Calculated properties

According to HSE06-D3(BJ)//r2SCAN+rVV10, the reaction N-H* + Hf(NEtMe)4 → N-Hf(NEtMe)3* + HNEtMe (Hf(NEtMe)4 = tetrakis(ethylmethylamido)hafnium) at a full inhibitor layer of acetylacetone (enol) (bound by Hacac + NH2* → C5H7O2* + NH3; 3.4 per nm²), less one molecule per cell, on amorphous Si<sub>3</sub>N<sub>4</sub> surface with 4.3 NH<sub>2</sub> nm⁻² and 4.3 NH nm⁻² (1.16 nm² supercell) (remark: not checked against measurements; its edge-sharing tetrahedra may be unusually reactive; one patch of a glass that a learned potential made; the slab has a lower form) has a reaction energy (from the separated reactants to the adsorbed products) of 1.70 eV and a reaction energy (from the separated reactants to the separated products) of 1.19 eV.